bare ruthenium (0001) substrate, band of the bend of CH bonded to two C and two Ru (the 3rd highest in wavenumber of 3 such; 2 modes per cell) at the reacting site after the step RuCp2 → C10H9Ru* + H* (RuCp2 dissociates at a C-H bond of a ring), lateral cell size 1.0 nm²; PBEsol (remark: such values missed their lab check in r2SCAN+rVV10; the product may have lower forms); intensity-weighted band center in the harmonic approximation: 712 cm⁻¹
nitrogen substituting for oxygen near the interface of amorphous HfO2 on amorphous In3GaZn2O8, 6.4 Å deep in the a-In3GaZn2O8 layer measured from interface 1, bonded to 1 Ga, 2 In and 1 Zn; r²SCAN (remark: one site in one model; shallow levels aren't counted; includes a wider rearrangement of the stack; a more oxidized form may be more stable; its depth differs with its charge); equilibrium trap charge state with EF at Ev of a-In3GaZn2O8: 5 e; stable charge state at the CBM of amorphous In3GaZn2O8: -1 e
process Mo(NH3)Br(a) → Mo(HBr)(NH2)(a) on a β-Mo2N(001) slab terminated by Mo/N; r2SCAN+rVV10//rev-vdW-DF2 (remark: this method puts whole depositions too far uphill); reaction energy E_rxn, non-interacting separate adsorbates: 1.76 eV
adsorbate-free cubic-phase TaN(100) with structural distortion, surface N atom (bonded to 5 Ta, and to Si of the adsorbate; 0.7 Å below the adsorbate-free surface's top heavy atom) beside intact adsorbed SiF4, surface concentration Γ = 0.65 nm⁻²; r2SCAN ΔSCF on r2SCAN+rVV10 geometries (remark: its lab check passed, but had no case like this; the thin slab distorts; the surface is metastable, as it has a lower form; partly dissociated, with a bond stretched by over 18%; the slab is probably too thin, so it may be 0.4 eV off); binding energy of the N 1s photoemission line (zero at the Fermi level, calibrated using one measured line): 397.33 eV; binding energy offset of the nitrogen 1s photoemission peak from the substrate's own peak: -1.09 eV; N 1s initial-state shift vs. the substrate line: -1.12 eV; final-state contribution to the N 1s core-level shift relative to the substrate peak: 0.03 eV